DFT results

At the rSCAN level, tetragonal NbVAu2 (P4/mmm, No. 123) (under biaxial strain of -1.5% in the (110) plane) shows a N(E) within ~0.2 eV of EF of 1.014 states/eV per atom and an average Fermi velocity of 3.356 10⁵ m/s. According to hybrid DFT (HSE06), orthorhombic WCu3 (Pmm2, No. 25) has a N(E) within ~0.2 eV of EF of 0.430 states/eV per atom and an average Fermi velocity of 4.008 10⁵ m/s. According to LDA (VWN), orthorhombic MgZr3 (Pmm2, No. 25) (remark: doubtful: the average over energy may be far from the value at the Fermi level itself, and can even change the other way) has a N(E) within ~0.2 eV of EF of 1.179 states/eV per atom. At the hybrid DFT (HSE06) level, tetragonal CuRh3 (I4/mmm, No. 139) shows a N(E) within ~0.2 eV of EF of 0.683 states/eV per atom, an average Fermi velocity of 5.156 10⁵ m/s, a shear modulus (VRH average) of 116.7 GPa, a Hill Young's modulus EH of 302.4 GPa, a single-crystal elastic constant C11 of 351.7 GPa and a single-crystal elastic constant C12 of 204.4 GPa.